- orthorhombic Sc4PSe3 (Cmmm, no. 65): r2SCAN meta-GGA 44 component of the elastic stiffness tensor in Voigt notation 40.9 GPa, 55 component of the elastic stiffness tensor in Voigt notation 85.4 GPa, 66 component of the elastic stiffness tensor in Voigt notation 41.6 GPa
- orthorhombic BaPt2Al3 (Cmcm, no. 63): r2SCAN meta-GGA 44 component of the elastic stiffness tensor in Voigt notation 61.0 GPa, 55 component of the elastic stiffness tensor in Voigt notation 50.2 GPa, 66 component of the elastic stiffness tensor in Voigt notation 48.1 GPa
- monoclinic Cu2NiSiO5 (C2/m, no. 12): r²SCAN+U 44 component of the elastic stiffness tensor in Voigt notation 49.2 GPa, 55 component of the elastic stiffness tensor in Voigt notation 57.1 GPa, 66 component of the elastic stiffness tensor in Voigt notation 53.6 GPa, 15 component of the elastic stiffness tensor in Voigt notation -41.0 GPa, 25 component of the elastic stiffness tensor in Voigt notation -0.4 GPa, 35 component of the elastic stiffness tensor in Voigt notation -46.1 GPa
- triclinic C26H32Cl2N4NiO2 (P-1, no. 2): r²SCAN+rVV10 44 component of the elastic stiffness tensor in Voigt notation 10.3 GPa, 55 component of the elastic stiffness tensor in Voigt notation 8.5 GPa, 66 component of the elastic stiffness tensor in Voigt notation 7.1 GPa, 14 component of the elastic stiffness tensor in Voigt notation 2.3 GPa, 15 component of the elastic stiffness tensor in Voigt notation 3.3 GPa, 16 component of the elastic stiffness tensor in Voigt notation 4.5 GPa
- tetragonal Sr4AuZn (P4/mmm, no. 123): r2SCAN meta-GGA 11 component of the elastic stiffness tensor in Voigt notation 45.1 GPa, 12 component of the elastic stiffness tensor in Voigt notation 14.3 GPa, 13 component of the elastic stiffness tensor in Voigt notation 12.1 GPa, 33 component of the elastic stiffness tensor in Voigt notation 35.2 GPa, 44 component of the elastic stiffness tensor in Voigt notation 10.6 GPa, 66 component of the elastic stiffness tensor in Voigt notation 10.5 GPa
- monoclinic Ba2Sn3S8 (C2/m, no. 12): r²SCAN+rVV10 11 component of the elastic stiffness tensor in Voigt notation 74.9 GPa, 12 component of the elastic stiffness tensor in Voigt notation 26.3 GPa, 13 component of the elastic stiffness tensor in Voigt notation 41.0 GPa, 22 component of the elastic stiffness tensor in Voigt notation 74.0 GPa, 23 component of the elastic stiffness tensor in Voigt notation 46.1 GPa, 33 component of the elastic stiffness tensor in Voigt notation 80.8 GPa
- Ca3SnSi2O9 (P21/c): r2SCAN meta-GGA 11 component of the elastic stiffness tensor in Voigt notation 220 GPa, 12 component of the elastic stiffness tensor in Voigt notation 81.9 GPa, 13 component of the elastic stiffness tensor in Voigt notation 73.0 GPa, 22 component of the elastic stiffness tensor in Voigt notation 190 GPa, 23 component of the elastic stiffness tensor in Voigt notation 76.8 GPa, 33 component of the elastic stiffness tensor in Voigt notation 198 GPa
- C4H6CoO6 (P21/c): r²SCAN+U+rVV10 46 component of the elastic stiffness tensor in Voigt notation -9.6 GPa
- monoclinic ZnAl (Cm, no. 8): r2SCAN meta-GGA 44 component of the elastic stiffness tensor in Voigt notation 45.1 GPa, 55 component of the elastic stiffness tensor in Voigt notation 25.1 GPa, 66 component of the elastic stiffness tensor in Voigt notation 24.2 GPa, 15 component of the elastic stiffness tensor in Voigt notation 13.2 GPa, 25 component of the elastic stiffness tensor in Voigt notation -10.3 GPa, 35 component of the elastic stiffness tensor in Voigt notation -12.6 GPa
- cubic RhIrAl2 (Fm-3m, no. 225): r2SCAN meta-GGA 11 component of the elastic stiffness tensor in Voigt notation 354 GPa, 12 component of the elastic stiffness tensor in Voigt notation 173 GPa, 44 component of the elastic stiffness tensor in Voigt notation 132 GPa
- hexahydroborite (Ca[B(OH)4]2·2H2O): r²SCAN+rVV10 11 component of the elastic stiffness tensor in Voigt notation 66.8 GPa, 12 component of the elastic stiffness tensor in Voigt notation 20.5 GPa, 13 component of the elastic stiffness tensor in Voigt notation 16.6 GPa, 22 component of the elastic stiffness tensor in Voigt notation 76.1 GPa, 23 component of the elastic stiffness tensor in Voigt notation 33.3 GPa, 33 component of the elastic stiffness tensor in Voigt notation 76.5 GPa
- orthorhombic LaY5Ag6 (Cmmm, no. 65): r2SCAN meta-GGA 11 component of the elastic stiffness tensor in Voigt notation 108 GPa, 12 component of the elastic stiffness tensor in Voigt notation 46.0 GPa, 13 component of the elastic stiffness tensor in Voigt notation 52.0 GPa, 22 component of the elastic stiffness tensor in Voigt notation 107 GPa, 23 component of the elastic stiffness tensor in Voigt notation 52.6 GPa, 33 component of the elastic stiffness tensor in Voigt notation 102 GPa
- BaCa2Pt2 (Cmc21): r2SCAN meta-GGA 11 component of the elastic stiffness tensor in Voigt notation 61.8 GPa, 12 component of the elastic stiffness tensor in Voigt notation 35.8 GPa, 13 component of the elastic stiffness tensor in Voigt notation 37.1 GPa, 22 component of the elastic stiffness tensor in Voigt notation 72.9 GPa, 23 component of the elastic stiffness tensor in Voigt notation 39.7 GPa, 33 component of the elastic stiffness tensor in Voigt notation 68.8 GPa
- C14 TbOs2: r2SCAN meta-GGA 11 component of the elastic stiffness tensor in Voigt notation 296 GPa, 12 component of the elastic stiffness tensor in Voigt notation 216 GPa, 13 component of the elastic stiffness tensor in Voigt notation 184 GPa, 33 component of the elastic stiffness tensor in Voigt notation 279 GPa, 44 component of the elastic stiffness tensor in Voigt notation 53.8 GPa
- tetragonal Ti2Co (I4/mmm, no. 139): r2SCAN meta-GGA 11 component of the elastic stiffness tensor in Voigt notation 264 GPa, 12 component of the elastic stiffness tensor in Voigt notation 64.7 GPa, 13 component of the elastic stiffness tensor in Voigt notation 93.1 GPa, 33 component of the elastic stiffness tensor in Voigt notation 217 GPa, 44 component of the elastic stiffness tensor in Voigt notation 84.7 GPa, 66 component of the elastic stiffness tensor in Voigt notation 64.6 GPa
- orthorhombic KAgS (Pnma, no. 62): r²SCAN+rVV10 11 component of the elastic stiffness tensor in Voigt notation 20.0 GPa, 12 component of the elastic stiffness tensor in Voigt notation 13.6 GPa, 13 component of the elastic stiffness tensor in Voigt notation 12.4 GPa, 22 component of the elastic stiffness tensor in Voigt notation 48.8 GPa, 23 component of the elastic stiffness tensor in Voigt notation 15.8 GPa, 33 component of the elastic stiffness tensor in Voigt notation 15.7 GPa